Calculated properties

3C-SiC (F-43m), Sr on Si's site, charge +2, 2 unpaired electrons by r²SCAN => distance from Sr to C (the 4 nearest C) 2.34 Å, stretching force constant between Sr and C (the 4 nearest C) 7.4 eV/Å²